[PBEsol on r2SCAN+rVV10 geometries] Ruddlesden-Popper Sr₂TiO₄ with Sr-site Ba substitution (x = 4/4 per formula unit), lowest arrangement found, stress-free, space group P4/nmm, the ideal Ruddlesden-Popper cell's axes a ≤ b (remark: this method missed its lab check): a-axis high-frequency permittivity ε∞ = 5.25, high-frequency relative permittivity ε∞ in the b direction = 5.25, optical permittivity ε∞ along c = 4.92
[rev-vdW-DF2] adlayer of CH on Si-terminated TiSi₂(111) in the C54 phase, cell cross-section 1.36 nm^2 (remark: not checked against measurements; lies above a mixture of thinner and denser layers in rev-vdW-DF2): average formation energy per adsorbate at a coverage of 6.6 nm⁻², relative to gas-phase CH₄ and H₂ = 1.25 eV
[dielectric-dependent range-separated hybrid r2SCAN] free-standing single layer of 1T-SnSe₂ with one adsorbed chlorine atom (remark: such values missed their lab check): (+/−) defect level above the top of the valence band = 1.44 eV, (+/−) defect level below the bottom of the conduction band = 0.93 eV, defect level ε(+1/-1) with respect to the vacuum level = -5.61 eV
[r2SCAN+rVV10] a single B adatom on bare θ-TaN(0001), ending in Ta (remark: not checked against measurements; the program warned about an electronic state; the slab's magnetism may be an artefact): Ead, free-atom reference (negative for exothermic adsorption) = -6.323 eV